Nb₆C₅(021)/iron diphosphide (010) was studied in r2SCAN+rVV10 (remark: this method failed a lab check: work of separation), where its separation work equals 2.32 J/m2.

Aea2 Si2CN4(100) on Pbcm PbO(100) was studied in r2SCAN+rVV10 with HSE06 band edges, where its valence-band offset (Si₂CN₄ minus PbO) equals -1.62 eV and its conduction-band offset (Si₂CN₄ minus PbO) equals 1.25 eV.

Within r2SCAN+rVV10 with HSE06 band edges, I4/mcm Ta2Si(112) on P-3m1 SnSe2(0001) (remark: this method failed a lab check: a barrier's change between two metals on one substrate) is found to have an electron barrier height of 0.14 eV and a hole barrier height of 1.13 eV.

Within r2SCAN+rVV10, silver(111)/sodium arsenide (0001) is found to have a shortest film–substrate distance of 2.64 angstrom and an interface dipole Δ of 2.53 eV.

Within r2SCAN with HSE06 band edges, a HfRu gate electrode on a-Al₂O₃ (remark: a learned potential made the glass; doubtful) is found to have a hole barrier height of 4.731 eV.

Fm-3m HoS(100) on P21/c LaTaO4(100) was studied in r2SCAN+rVV10 (remark: this method failed a lab check: work of separation), where its separation work equals 1.56 J/m2.

R-3c Ga2O3(0001) on P41212 SiO2(101) was studied in r2SCAN+rVV10 with HSE06 band edges, where its valence-band offset (Ga₂O₃ minus SiO₂) equals 0.86 eV and its conduction-band offset (Ga₂O₃ minus SiO₂) equals -2.06 eV. When the interface of Ga2O3 with SiO2 (amorphous) is measured, the conduction band offset is 3.76 eV (SiO2's edge is the higher, film, ALD SiO2 on (-201) Ga2O3 crystal, Fowler-Nordheim tunnelling). When the interface of SiO2 with Ga2O3 is measured, the valence band offset is 1.2 eV (Ga2O3's edge is the higher, single crystal, SiO2 by ALD, XPS Kraut method).

Within r2SCAN+rVV10 with HSE06 band edges, a copper aluminum diselenide (110)/zinc germanium phosphide (110) stack (remark: not checked against measurements) is found to have a valence-band offset (CuAlSe₂ minus ZnGeP₂) of -0.33 eV and a conduction-band offset (CuAlSe₂ minus ZnGeP₂) of 0.11 eV.

substitutional B on Ge or Si sites at the Ge/Si₀.₂₅Ge₀.₇₅(001) interface (1.59×10¹⁴/cm²) was studied in HSE (remark: the alloy is an ordered stand-in), where its ΔE_seg (Si₀.₂₅Ge₀.₇₅ bulk → interface) equals -0.09 eV, its energy of segregation from the germanium interior to the interface equals 0.02 eV and its energy of transfer from bulk Si₀.₂₅Ge₀.₇₅ to bulk germanium equals -0.11 eV.

a film of a-La₀.₆Sc₀.₄O₁.₅ on SiGe was studied in r2SCAN with hybrid band edges (remark: a learned potential made the glass; this method failed its lab check), where its conduction-band offset (La₀.₆Sc₀.₄O₁.₅ minus SiGe) equals 2.209 eV and its valence-band offset (SiGe minus La₀.₆Sc₀.₄O₁.₅) equals 2.282 eV.

monolayer Bi2Se3 on Sn(100) was studied in r2SCAN+rVV10, where its unrelaxed work of adhesion equals 0.400 J/m2, its interfacial spacing equals 3.152 angstrom, its contact work function equals 4.200 eV and its vacuum level shift on adding the 2D layer equals 0.461 eV.

Within r2SCAN+rVV10, Sr₃P₄(110)/magnesium sulfide (100) is found to have a separation work of 0.45 J/m2, a shortest film–substrate distance of 2.61 angstrom and an interface dipole Δ of -0.08 eV.

Within r²SCAN, molybdenum containing dissolved nickel at 550 kelvin is found to have a grain-boundary segregation free energy ΔG_seg of -1.384 eV, an E_seg,min of -1.748 eV and a solute relaxation volume of -4.251 Å^3.

Within r2SCAN+rVV10, palladium(001)/zirconia(210) (polar orthorhombic hafnia structure) (remark: this method failed a lab check: a work of adhesion's change between two substrates) is found to have an ideal work of separation (W_sep) of 1.45 J/m2, an adhesion energy Wad (capped at twice the metal's surface energy) of 1.45 J/m2 and a Young's contact angle of 108 °.

potassium nitrate (112̄0)/InGaAs₂(100) [zincblende (110)] was studied in r2SCAN+rVV10, where its separation work equals 0.45 J/m2, its shortest film–substrate distance equals 2.43 angstrom and its interface dipole Δ equals -1.24 eV.

cadmium selenide (0001̄) contacted by IrSn₂ was studied in r2SCAN with HSE06 band edges (remark: this method failed its lab check), where its electron barrier height equals 0.15 eV and its hole barrier height equals 1.27 eV.

Within r2SCAN+rVV10, titanium aluminum carbide 312 (0001)/cubic gallium nitride (111)A is found to have a shortest film–substrate distance of 1.97 angstrom and an interface dipole Δ of -1.41 eV.

Ga₂AsP(110) contacted by iridium was studied in r²SCAN, where its interface energy E_int equals 0.67 J/m2.

an AlInP₂(100) [zincblende (110)]/Ga₂AsP(100) [zincblende (110)] stack was studied in r2SCAN+rVV10 with dielectric-dependent hybrid r2SCAN band edges (remark: not checked against measurements), where its valence-band offset (AlInP₂ minus Ga₂AsP) equals -0.46 eV and its conduction-band offset (AlInP₂ minus Ga₂AsP) equals 0.07 eV.

ferroelectric orthorhombic hafnium oxide (210)/dimolybdenum nitride (101), which rearranged was studied in r2SCAN+rVV10 (remark: this method missed its lab check), where its out-of-plane high-frequency dielectric constant of the film equals 4.70.

Within dielectric-dependent PBE0, a film of a-Sm₀.₇Ba₀.₃O₁.₃₅ on gallium nitride (remark: a learned potential made the glass; 4f levels left out) is found to have a theoretical band-gap energy of the gate insulator of 4.608 eV.

a crystalline ReTa gate electrode on a-ZrO₂, with 4.5 interfacial O atoms per nm² was studied in r²SCAN (remark: a learned potential made the glass), where its vacuum WF of the gate electrode with the dielectric removed equals 5.019 eV and its unrelaxed W_sep equals 3.812 J/m2.

Ta₄AlC₃(0001)/strontium titanate (100) was studied in r2SCAN+rVV10, where its shortest film–substrate distance equals 2.12 angstrom and its interface dipole Δ equals 1.00 eV.

Within r2SCAN+rVV10, zinc diphosphide (001)/neodymium oxyselenide (0001) is found to have a separation work of 0.74 J/m2, a shortest film–substrate distance of 1.98 angstrom and an interface dipole Δ of 0.99 eV.

niobium digermanide (101̄0)/platinum digermanide (110) was studied in r2SCAN+rVV10, where its separation work equals 2.03 J/m2, its shortest film–substrate distance equals 2.45 angstrom and its Φ(NbGe₂) − Φ(PtGe₂) equals -0.66 eV.

Ca₀.₅Pb₀.₅TiO₃/La₀.₅Y₀.₅Sc₀.₅In₀.₅O₃, (001) orientation, at the in-plane lattice constant of KTaO₃ was studied in a dielectric-dependent hybrid + SOC (remark: this method failed a lab check: barrier for electrons), where its conduction-band offset (La₀.₅Y₀.₅Sc₀.₅In₀.₅O₃ minus Ca₀.₅Pb₀.₅TiO₃) equals 2.748 eV.

Within a dielectric-dependent hybrid + SOC, β-AlIn₀.₂₅Ga₀.₇₅O₃/β-Ga₂O₃, (010) orientation, at the in-plane lattice constant of β-Ga₂O₃ (remark: this method failed a lab check: barrier for holes) is found to have a valence-band offset (β-AlIn₀.₂₅Ga₀.₇₅O₃ minus β-Ga₂O₃) of -0.069 eV.

Within r2SCAN+rVV10, C2221 BaNb2O6(021) on Pnma Sb2Se3(100) is found to have a separation work of 0.41 J/m2, a shortest film–substrate distance of 2.12 angstrom and an interface dipole Δ of -1.02 eV.

silver(111)/gallium nitride (101̄0) (wurtzite type) was studied in r2SCAN+rVV10 with HSE06 band edges, where its electron barrier height equals 1.47 eV. In the lab, Ag on GaN shows a Schottky barrier for electrons of 0.95 eV ((01-10) face, n-type, UHV cleaved, secondary electron threshold).

Fd-3m Ge(110) on F-43m SiGe(110) was studied in r2SCAN+rVV10 (remark: not checked against measurements), where its valence-band offset (Ge minus SiGe) equals 0.36 eV and its conduction-band offset (Ge minus SiGe) equals 0.04 eV.

Within r2SCAN+rVV10, titanium disilicide (021) (Cmcm)/RbO(011) (remark: this method failed a lab check: work of separation) is found to have a separation work of 0.50 J/m2.

Within r2SCAN+rVV10 with HSE06 band edges, P63/mmc InGaO3(0001) on Pnma Na2S5(110) is found to have a valence-band offset (InGaO₃ minus Na₂S₅) of -2.35 eV and a conduction-band offset (InGaO₃ minus Na₂S₅) of -1.83 eV.